Simulation summary

Q: What does PET-MAD-S 1.6 (machine-learned potential) give for rhombohedral CdZn3Se3Te [R3m]?
A: The formation energy from the elements is -0.75 eV atom⁻¹.

Q: What does AM05 give for orthorhombic PbSnSeS [Pmm2] (ε_biax = +3% in the (100) plane)?
A: The E_strain is 12.04 meV/atom and the avg. in-plane stress (+ = tension) is 2.322 GPa.

Q: What does DFT-HSE06 give for Bi7Sb [R3m]?
A: The computed band gap Eg is 0.00 eV.

Task: estimate the DFT-r2SCAN result for rhombohedral InGa4P3Sb2 [R3m] (at the lattice parameters of InGa4As3Sb2).
Answer: lowest zone-center optical phonon frequency (negative if imaginary) 40.79 cm^-1